{"formula": "Sc3Co2Ga", "sg": "No. 123", "case": "-2.4% uniaxial strain parallel to [001]", "xc": "HSE06 hybrid DFT", "remark": "doubtful", "energy relative to the unstrained cell [meV/atom]": 4.482}
{"formula": "calcium zinc oxysulfide", "sg": "No. 186", "case": "-0.75% uniaxial strain parallel to [11-20]", "xc": "r2SCAN meta-GGA", "energy relative to the unstrained cell [meV/atom]": 0.321, "uniaxial stress, positive in tension [GPa]": -0.800}